First-principles data

Calculations on CH$_3$C(CH$_2$)N on W(110) with rev-vdW-DF2 yield a shortest bond from adsorbate C to surface W of 2.22 Å, a shortest bond from adsorbate H to surface W of 2.06 Å, a shortest bond from adsorbate N to surface W of 2.07 Å, a longest C-H bond length within the adsorbate of 1.16 Å, a longest C-C bond length within the adsorbate of 1.50 Å and a C-N bond length within the adsorbate of 1.40 Å.